[rev-vdW-DF2//r2SCAN+rVV10] Ge(001)-(2×1):H, neutral Te atom on Ge's site, lateral cell area of 1.28 nm² (remark: r2SCAN+rVV10 missed its lab check; includes a rearrangement of the surface): segregation energy from the ninth atomic layer to the third atomic layer (under a dimer row) (negative if favourable) = -0.77 eV
[rev-vdW-DF2//r2SCAN+rVV10] H-covered 3C-SiC(001)-2×1, neutral Al atom on Si's site, 1.52 nm² cell (remark: r2SCAN+rVV10 missed its lab check; a carrier lies partly on the slab's underside; its electronic state is in doubt): segregation energy from the ninth atomic layer to the third atomic layer (under a dimer row) (negative if favourable) = -0.03 eV